Calculated properties

* Ca<sub>2</sub>OsH<sub>6</sub> [Fm-3m]: PW91 ΔE<sub>f</sub> -0.6 eV per atom
* (110)-oriented rock-salt LaTe surface, film thickness 13.6 Å: DFT (r2SCAN) vacuum work function 2.7 eV
* ordered Al<sub>0.2</sub>In<sub>0.8</sub>As<sub>0.6</sub>Sb<sub>0.4</sub> [Cm]: DFT (PBEsol) crystal density 5.393 g/cm3, average nearest-neighbor distance 2.609 Å, unit cell dimension a 14.45 Å, length of lattice vector b 4.375 Å, c lattice constant 10.71 Å, ∠(a, c) of the conventional cell 119.7 degrees
* (11-20)-oriented SrZn<sub>2</sub>Sb<sub>2</sub> surface [P-3m1], film thickness 6.7 Å: DFT (r2SCAN) (remark: doubtful: it includes the strain energy of another functional's geometry) γ<sub>surf</sub> 0.5 J/m²
* ordered Cd<sub>0.5</sub>Zn<sub>0.5</sub>O [P3m1], Ga-on-Zn substitution, site fraction 1/9: DFT (PBEsol) unit cell dimension a 3.374 Å, c lattice constant 5.666 Å, average bond length at the dopant site (4 nearest neighbors) 1.900 Å, lattice volume change on a per-atom basis 0.185 %
* (010)-oriented ordered Ge<sub>0.5</sub>Si<sub>0.5</sub>O<sub>2</sub> surface [Cmmm], film thickness 15.3 Å: DFT (PBE) ionization energy 7.8 eV
* ordered Cs<sub>0.5</sub>Na<sub>0.25</sub>Li<sub>0.25</sub>HO [Cm]: DFT (PBE) (remark: doubtful: it includes the strain energy of another functional's geometry) formation energy referenced to the Pm phases of CsNaH<sub>2</sub>O<sub>2</sub> and CsLiH<sub>2</sub>O<sub>2</sub> -2.532 meV/atom
* Mn<sub>6</sub>FeCu [Pm-3], neutral vacancy on the Cu sublattice, relative to the pure elements, supercell of 32 atoms: SevenNet-l3i5 (machine-learned potential) E<sub>form</sub> 0.4 eV
* ordered InSe<sub>0.5</sub>S<sub>0.5</sub> [Cm], 2D sheet, 1-layer slab: PBE+D3(BJ) ΔE<sub>f</sub> -0.5 eV per atom
* (10-11)-oriented rhombohedral Bi surface [R-3m], film thickness 11.3 Å: DFT (PBE) (remark: doubtful) near-Fermi-level density of states (DOS, window half-width ≈ 0.2 eV) 0.184 states/eV per atom
* MnCoBiSb<sub>3</sub> [Pm]: DFT (PBE) volume per atom 22 A^3/atom
* ZnSnPAs [Pmm2], Cd substituting for Zn, 1 in 8: DFT (PBE) unit cell dimension a 4.137 Å, length of lattice vector b 4.152 Å, c lattice constant 5.841 Å, average bond length at the dopant site (4 nearest neighbors) 2.599 Å, lattice volume change on a per-atom basis 1.473 %
* (11-20)-oriented GaAlNAs surface [P3m1], film thickness 5.3 Å: DFT (PBEsol) E<sub>vac</sub> − E<sub>CBM</sub> 4.2 eV
* Na<sub>2</sub>FeCoF<sub>6</sub> [C2/m], neutral vacancy on the F sublattice (next to 1 Co, 1 Fe and 2 Na), relative to the pure elements, supercell of 30 atoms: AM05 (remark: doubtful: it includes the strain energy of another functional's geometry) E<sub>form</sub> 4.9 eV
* Rb<sub>2</sub>NaFeF<sub>6</sub> [Fm-3m], Ba-on-Rb substitution, site fraction 1/8: PBEsol+U cell spin magnetic moment 19 Bohr magnetons, maximum local spin moment 3.911 Bohr magnetons
* (100)-oriented Sc<sub>4</sub>O<sub>3</sub>Se<sub>2</sub>S surface [C2], film thickness 8.8 Å: DFT (PBE) (remark: doubtful: the cells may differ in a second way, such as a distortion that only some of them made, so their differences needn't come from the stated change) γ<sub>surf</sub> 0.1 J/m²
* TiRuO4 [Cmmm], (010) surface, 10.0 Å film: DFT (PBE) magnetic moment 0.3 μ_B/atom
* ordered Ca<sub>3</sub>Si<sub>0.5</sub>Ge<sub>0.5</sub>N [Fm-3m]: LAK calculated energy gap 0.0 eV
* TiTaNbC<sub>3</sub> [Imm2]: DFT (PBE) near-Fermi-level density of states (DOS, window half-width ≈ 0.2 eV) 0.316 states/eV per atom
* marcasite FeTe<sub>2</sub> [Pnnm]: AM05 near-Fermi-level density of states (DOS, window half-width ≈ 0.2 eV) 0.147 states/eV per atom
* KLaMoO4 [P4/nmm]: DFT (r2SCAN) near-Fermi-level density of states (DOS, window half-width ≈ 0.4 eV) 0.362 states/eV per atom, spin polarisation near the Fermi level 72.99 %, maximum local spin moment 0.599 Bohr magnetons
* (10-10)-oriented ZrV<sub>2</sub>N<sub>3</sub> surface [P-3m1], film thickness 5.2 Å: vdW-DF2 vacuum work function 4.4 eV
* (11-20)-oriented ordered In<sub>0.4</sub>Ga<sub>0.4</sub>Al<sub>0.2</sub>P surface [R3m], film thickness 4.0 Å: DFT (LDA) ionization energy 5.8 eV
* Mg2ZnO3 [C2/m]: PET-OMAD-S (machine-learned potential) volume per atom 9 A^3/atom